{"compound": "cubic perovskite HfO3Sr", "method": "DFT-r2SCAN", "Bader volume averaged over Sr sites [Å³]": 17.3, "Bader volume averaged over Hf sites [Å³]": 9.5, "Bader volume averaged over O sites [Å³]": 14.3}
{"compound": "monoclinic InP2S3Sc6", "space_group": "C2/m", "method": "DFT-r2SCAN", "Bader volume averaged over Sc sites [Å³]": 11.1, "Bader volume averaged over In sites [Å³]": 31.7, "Bader volume averaged over P sites [Å³]": 27.5, "Bader volume averaged over S sites [Å³]": 26.0}
{"compound": "tetragonal Br2FInV", "space_group": "P4/mmm", "method": "r2SCAN+U", "Bader volume averaged over In sites [Å³]": 28.2, "Bader volume averaged over V sites [Å³]": 11.8, "Bader volume averaged over Br sites [Å³]": 31.9, "Bader volume averaged over F sites [Å³]": 15.2}
{"compound": "orthorhombic GaMg4Si3", "space_group": "Pmm2", "method": "DFT-r2SCAN", "Bader volume averaged over Mg sites [Å³]": 6.7, "Bader volume averaged over Ga sites [Å³]": 30.0, "Bader volume averaged over Si sites [Å³]": 31.4}
{"compound": "triclinic Fe3Li4O16P4Sb", "space_group": "P1", "method": "r2SCAN+U", "Bader volume averaged over Li sites [Å³]": 3.1, "Bader volume averaged over Fe sites [Å³]": 10.9, "Bader volume averaged over Sb sites [Å³]": 22.3, "Bader volume averaged over P sites [Å³]": 2.8, "Bader volume averaged over O sites [Å³]": 14.6}
{"compound": "monoclinic Al4Au2Hf3", "space_group": "C2/m", "method": "DFT-r2SCAN", "Bader volume averaged over Hf sites [Å³]": 15.6, "Bader volume averaged over Au sites [Å³]": 28.8, "Bader volume averaged over Al sites [Å³]": 13.9}
{"compound": "Fr3Fe2Br8", "space_group": "Cm", "method": "r2SCAN+U+rVV10", "Bader volume averaged over Fr sites [Å³]": 44.0, "Bader volume averaged over Fe sites [Å³]": 13.4, "Bader volume averaged over Br sites [Å³]": 42.2}
{"compound": "monoclinic C14H14AgClN4O6", "space_group": "C2/c", "method": "r2SCAN+rVV10", "Bader volume averaged over Ag sites [Å³]": 19.5, "Bader volume averaged over C sites [Å³]": 8.9, "Bader volume averaged over O sites [Å³]": 16.6, "Bader volume averaged over N sites [Å³]": 13.5, "Bader volume averaged over H sites [Å³]": 5.0, "Bader volume averaged over Cl sites [Å³]": 5.3}
{"compound": "tetragonal Ag2Au9Ge", "space_group": "P4/mmm", "method": "DFT-r2SCAN", "Bader volume averaged over Ag sites [Å³]": 15.2, "Bader volume averaged over Au sites [Å³]": 18.3, "Bader volume averaged over Ge sites [Å³]": 15.2}
{"compound": "orthorhombic FO5PbSeV", "space_group": "Pbca", "method": "DFT-r2SCAN", "Bader volume averaged over Pb sites [Å³]": 20.9, "Bader volume averaged over V sites [Å³]": 6.6, "Bader volume averaged over Se sites [Å³]": 15.7, "Bader volume averaged over O sites [Å³]": 14.7, "Bader volume averaged over F sites [Å³]": 12.9}
{"compound": "orthorhombic Ni5Sb3Y", "space_group": "Cmcm", "method": "DFT-r2SCAN", "Bader volume averaged over Y sites [Å³]": 15.5, "Bader volume averaged over Ni sites [Å³]": 13.1, "Bader volume averaged over Sb sites [Å³]": 23.0}
{"compound": "orthorhombic Sm2Tl", "space_group": "Pmmn", "method": "DFT-r2SCAN", "Bader volume averaged over Sm sites [Å³]": 24.4, "Bader volume averaged over Tl sites [Å³]": 40.4}
{"compound": "monoclinic Te2V", "space_group": "C2/m", "method": "r2SCAN+rVV10", "Bader volume averaged over V sites [Å³]": 11.4, "Bader volume averaged over Te sites [Å³]": 33.0}
{"compound": "orthorhombic N2OSrW", "space_group": "Pca21", "method": "DFT-r2SCAN", "Bader volume averaged over Sr sites [Å³]": 15.7, "Bader volume averaged over W sites [Å³]": 9.8, "Bader volume averaged over O sites [Å³]": 12.4, "Bader volume averaged over N sites [Å³]": 13.6}
{"compound": "monoclinic Nb2PtS2Se4", "space_group": "C2/m", "method": "r2SCAN+rVV10", "Bader volume averaged over Pt sites [Å³]": 20.4, "Bader volume averaged over Nb sites [Å³]": 12.4, "Bader volume averaged over Se sites [Å³]": 25.0, "Bader volume averaged over S sites [Å³]": 24.0}
{"compound": "tetragonal Ge3NiP4", "space_group": "I-42m", "method": "DFT-r2SCAN", "Bader volume averaged over Ni sites [Å³]": 13.8, "Bader volume averaged over Ge sites [Å³]": 16.9, "Bader volume averaged over P sites [Å³]": 21.5}
{"compound": "Er2SiO5", "space_group": "P21/c", "method": "DFT-r2SCAN", "Bader volume averaged over Er sites [Å³]": 12.4, "Bader volume averaged over Si sites [Å³]": 2.8, "Bader volume averaged over O sites [Å³]": 13.9}
{"compound": "tetragonal PdPt4Sb2", "space_group": "P4/mmm", "method": "DFT-r2SCAN", "Bader volume averaged over Pd sites [Å³]": 15.1, "Bader volume averaged over Pt sites [Å³]": 19.0, "Bader volume averaged over Sb sites [Å³]": 16.3}
{"compound": "monoclinic BiFeO4Sr", "space_group": "P21/m", "method": "r2SCAN+U", "Bader volume averaged over Sr sites [Å³]": 18.2, "Bader volume averaged over Bi sites [Å³]": 23.0, "Bader volume averaged over Fe sites [Å³]": 9.4, "Bader volume averaged over O sites [Å³]": 16.9}
{"compound": "trigonal Ba3CaO6Sb2", "space_group": "P-3m1", "method": "DFT-r2SCAN", "Bader volume averaged over Ba sites [Å³]": 24.5, "Bader volume averaged over Ca sites [Å³]": 10.8, "Bader volume averaged over Sb sites [Å³]": 24.8, "Bader volume averaged over O sites [Å³]": 14.6}
{"compound": "tetragonal F6FeMg2", "space_group": "P42/mnm", "method": "r2SCAN+U", "Bader volume averaged over Mg sites [Å³]": 4.5, "Bader volume averaged over Fe sites [Å³]": 9.6, "Bader volume averaged over F sites [Å³]": 13.9}
{"compound": "rhombohedral CuLi6Pt2", "space_group": "R-3m", "method": "DFT-r2SCAN", "Bader volume averaged over Li sites [Å³]": 3.4, "Bader volume averaged over Pt sites [Å³]": 36.7, "Bader volume averaged over Cu sites [Å³]": 25.5}
{"compound": "triclinic Cl8CsFe2Pb", "space_group": "P-1", "method": "r2SCAN+U+rVV10", "Bader volume averaged over Cs sites [Å³]": 38.5, "Bader volume averaged over Pb sites [Å³]": 24.2, "Bader volume averaged over Fe sites [Å³]": 12.2, "Bader volume averaged over Cl sites [Å³]": 33.0}
{"compound": "orthorhombic RuSbTi", "space_group": "Pnma", "method": "DFT-r2SCAN", "Bader volume averaged over Ti sites [Å³]": 11.3, "Bader volume averaged over Ru sites [Å³]": 18.9, "Bader volume averaged over Sb sites [Å³]": 23.0}
{"compound": "Ni4As", "space_group": "I4/m", "method": "DFT-r2SCAN", "Bader volume averaged over Ni sites [Å³]": 10.3, "Bader volume averaged over As sites [Å³]": 13.9}
{"compound": "orthorhombic ordered Mg1.5Zn0.5Pt", "space_group": "Pnma", "method": "DFT-r2SCAN", "Bader volume averaged over Mg sites [Å³]": 6.1, "Bader volume averaged over Pt sites [Å³]": 33.6, "Bader volume averaged over Zn sites [Å³]": 15.3}
{"compound": "monoclinic PaRb2Se6Y2", "space_group": "C2/m", "method": "r2SCAN+rVV10", "Bader volume averaged over Rb sites [Å³]": 29.3, "Bader volume averaged over Y sites [Å³]": 15.3, "Bader volume averaged over Pa sites [Å³]": 21.3, "Bader volume averaged over Se sites [Å³]": 39.4}
{"compound": "PdAg6Au5", "space_group": "C2/m", "method": "DFT-r2SCAN", "Bader volume averaged over Pd sites [Å³]": 16.4, "Bader volume averaged over Ag sites [Å³]": 16.1, "Bader volume averaged over Au sites [Å³]": 18.6}
{"compound": "CaFe3Si4O12", "space_group": "C2", "method": "r2SCAN+U", "Bader volume averaged over Ca sites [Å³]": 11.3, "Bader volume averaged over Fe sites [Å³]": 10.0, "Bader volume averaged over Si sites [Å³]": 2.8, "Bader volume averaged over O sites [Å³]": 14.3}
{"compound": "CoCr(PO4)2", "space_group": "P21/m", "method": "r2SCAN+U", "Bader volume averaged over Co sites [Å³]": 8.0, "Bader volume averaged over Cr sites [Å³]": 7.9, "Bader volume averaged over P sites [Å³]": 2.7, "Bader volume averaged over O sites [Å³]": 13.7}
{"compound": "tetragonal InPdSc2", "space_group": "P4/mmm", "method": "DFT-r2SCAN", "Bader volume averaged over Sc sites [Å³]": 12.0, "Bader volume averaged over Pd sites [Å³]": 26.3, "Bader volume averaged over In sites [Å³]": 30.5}
{"compound": "orthorhombic Ca3Rh", "space_group": "Cmcm", "method": "r2SCAN+rVV10", "Bader volume averaged over Ca sites [Å³]": 20.9, "Bader volume averaged over Rh sites [Å³]": 55.5}